Formula & Space group & System & Theory & Remark & Result \\
\hline
tetragonal FeRh$_2$Zn & P4/mmm & - & r2SCAN+rVV10 & - & volume per atom 13.3 Å^3/atom \\
orthorhombic MnRhGa & Pnma & - & GGA-PBEsol & not the ground state & lowest Γ-point phonon frequency excluding acoustic modes (imaginary reported as negative) 65.59 1/cm \\
Sn2V2STe7 & P3m1 & - & r2SCAN+D3(BJ) & - & volume per atom 27.3 Å^3/atom \\
ZrB12 & Fm-3m & - & PET-OMat-S (machine-learned potential) & - & lowest Γ-point phonon frequency excluding acoustic modes (imaginary reported as negative) 189.1 1/cm \\
hexagonal NiCoPd$_3$Al & P-6m2 & - & PET-OMat-S (machine-learned potential) & without LO-TO splitting & top zone-centre optical mode 284 1/cm \\
tetragonal Co$_2$PdGeSi$_2$ & P4/mmm & - & LAK & - & R at 589 nm 53.06 %; index of refraction at 589 nm 2.647; imaginary refractive index (589 nm) 3.043; index of refraction at 193 nm 2.459; imaginary refractive index (193 nm) 2.716 \\
V8FeCoZn2 & I4/mmm & - & PET-OMat-S (machine-learned potential) & - & K$_0$ 167 GPa \\
Sc5Ge3 & P63/mcm & -3% biaxial strain in the (0001) plane & r²SCAN & doubtful: the average over energy may be far from the value at the Fermi level itself, and can even change the other way & average DOS within approximately ±0.4 eV of the Fermi level 0.529 states/eV per atom \\
triclinic C$_{18}$H$_{16}$N$_4$O$_2$ & P-1 & at p = 2 GPa & GLLB-SC & doubtful & electron effective mass m* 8.00 m_0 \\
trigonal ZnHg$_2$SSe$_2$ & P3m1 & at p = 1.5 GPa & r²SCAN & - & volume per atom 20.8 Å^3/atom \\
C10H24P2O4 & C2/m & - & rVV10 & - & theoretical VBM–CBM gap 3.22 eV \\
tetragonal AgCrRh$_2$ & P4/mmm & at the lattice parameters of MgCrRh$_2$ & r²SCAN & - & average nearest-neighbor distance ⟨d$_{NN}$⟩ 2.593 Å; average of the 14 shortest interatomic distances from the Ag site 2.876 Å \\
orthorhombic Sc$_2$Ni$_2$Zn & Immm & at p = 2 GPa & r²SCAN & - & d$_{max}$ from Ni to its first coordination shell 2.790 Å; relative volume change -1.694 % \\
monoclinic manganese metagermanate & - & ↑↓↑↓ spin stacking of (001) planes & B1WC & - & net magnetization 0.00 Bohr magnetons per atom \\
orthorhombic carbon ditelluride (CTe$_2$) & Pbcn & - & DD-r2SCANH+SOC & - & theoretical E$_g$ (direct) 1.949 eV \\
kawazulite (Bi$_2$Te$_2$Se) & - & -1.5% [1-100] uniaxial strain & DFT-LDA & - & volume per atom 31.0 Å^3/atom \\
monoclinic ordered Si$_{2.5}$Ge$_{0.5}$N$_4$ & Cc & - & r²SCAN & doubtful: it includes the strain energy of another functional's geometry & formation energy -1.14 eV per atom \\
rhombohedral RuCuO$_3$ & R-3 & at the lattice parameters of FeCuO$_3$ & HSE & doubtful: a missing or small moment may come from starting with too little spin, or none & theoretical VBM–CBM gap 0.00 eV \\
tetragonal PbSnTe$_2$ & P4/mmm & (001)-plane biaxial strain: -0.75% & MS-PBEl & - & volume per atom 32.7 Å^3/atom \\
alpha-quartz germanium oxide & - & - & r²SCAN & doubtful & hole effective mass (harmonic mean over directions) 5.043 m_0 \\
orthorhombic Ba$_3$CdO$_4$ & Cmmm & at the lattice parameters of Ba$_3$SrO$_4$ & revM11 & - & theoretical VBM–CBM gap 7.79 eV \\
orthorhombic Na$_3$BrI$_2$ & Imm2 & - & GGA-PBEsol & - & electron effective mass m* 0.37 m_0 \\
trigonal ordered Cd$_{0.5}$Mg$_{0.5}$Se & P3m1 & - & HSE06@PBE & - & theoretical VBM–CBM gap 2.09 eV \\
tetragonal CsAgCdTe$_2$ & I-4m2 & - & rev-vdW-DF2 & - & median optical transition energy E$_{med}$ 3.981 eV \\
orthorhombic V$_3$GeO$_8$ & Immm & - & SCAN & - & net magnetization 0.25 Bohr magnetons per atom \\
rhombohedral SnSiO$_3$ & R3m & - & r2SCAN+SOC & - & hole effective mass (harmonic mean over directions) 0.428 m_0 \\
rhombohedral ScSb$_3$Se$_6$ & R3m & 17% unlike-species pairs, R3m ordering & r2SCAN+rVV10 & - & lattice parameter a 3.986 Å; c 57.78 Å; crystal density 5.540 g/cm^3; average nearest-neighbor distance ⟨d$_{NN}$⟩ 2.776 Å \\
rhombohedral VTi$_5$Al$_2$ & R-3m & - & GGA-PBEsol & - & average DOS within approximately ±0.2 eV of the Fermi level 1.206 states/eV per atom; spin polarization P close to the Fermi level -18.98 % \\
tetragonal HfZrCN & P4mm & - & PET-OMat-S (machine-learned potential) & without LO-TO splitting & top zone-centre optical mode 578 1/cm \\
Ag9Al5Ga & R3 & - & GGA-PBEsol & - & volume per atom 17.6 Å^3/atom \\
cubic MnCo$_2$Ge & Fm-3m & - & r²SCAN & - & volume per atom 11.5 Å^3/atom \\
trigonal ZnBi$_2$ & P-3m1 & +3.6% shear, axes [1-100] and [0001] & r²SCAN & doubtful: the cells may differ in a second way, such as a distortion that only some of them made, so their differences needn't come from the stated change & average DOS within approximately ±0.2 eV of the Fermi level 0.364 states/eV per atom \\